Compound & Case & Theory & Remark & Defect-induced band-edge shift in cation plane 1 (referenced to EF) [eV] & Defect-induced band-edge shift in cation plane 2 (referenced to EF) [eV] & Defect-induced band-edge shift in cation plane 3 (referenced to EF) [eV] & Defect-induced band-edge shift in cation plane 4 (referenced to EF) [eV] & Defect-induced band-edge shift in cation plane 5 (referenced to EF) [eV] & Defect-induced band-edge shift in cation plane 6 (referenced to EF) [eV] \\
\hline
ferroelectric orthorhombic (Pca2_1) HfO2(001) sandwiched between short-circuited Si-terminated MoSi2(001) electrodes & 8 cation planes thick, tetragonal MoSi2 strained to fit the film, abrupt single-domain model, polarization counted from cubic fluorite, polarized from bottom to top, with one O moved from the film's outermost layer into the electrode at the top interface, one per 52 Å², neutral cell, planes counted from the interface that the polarization points away from & r2SCAN+rVV10 & not checked against measurements & -0.12 & -0.25 & -0.35 & -0.45 & -0.54 & -0.62 \\
ferroelectric orthorhombic (Pca2_1) HfO2(001) sandwiched between RuAl(110) electrodes under short-circuit conditions & 8 cation planes thick, CsCl-type RuAl strained to fit the film, abrupt single-domain model, polarization counted from cubic fluorite, polarized from bottom to top, with one O moved from the film's outermost layer into the electrode at the bottom interface, one per 79 Å², neutral cell, planes counted from the interface that the polarization points away from & r2SCAN+rVV10 & not checked against measurements & 0.05 & -0.01 & 0.01 & 0.02 & 0.02 & 0.02 \\
wurtzite-type Al0.67Sc0.33N(0001) capacitor with Ta-terminated TaN(111) electrodes at zero bias & 8 cation planes thick, ordered alloy with zigzag chains of the rarer cation, rock-salt TaN strained to fit the film, abrupt single-domain model, polarized from bottom to top, with one N vacancy in the outermost layer at the bottom interface, one per 55 Å², neutral cell, planes counted from the interface that the polarization points away from & r2SCAN+rVV10 & not checked against measurements; the electrode is strained by up to 5.4%; an electrode reconstructed & -0.02 & 0.02 & 0.09 & 0.08 & 0.06 & 0.05 \\